Simulation summary

Hf₀.₁Zr₀.₉S₃ (No. 11), randomly mixed alloy / r2SCAN+rVV10 / ⟨dNN(Hf–S)⟩: 2.62 Å / ⟨dNN(Zr–S)⟩: 2.64 Å
ScS₀.₅P₀.₅ (No. 225), randomly mixed alloy / r2SCAN / ⟨dNN(Sc–S)⟩: 2.65 Å / ⟨dNN(Sc–P)⟩: 2.61 Å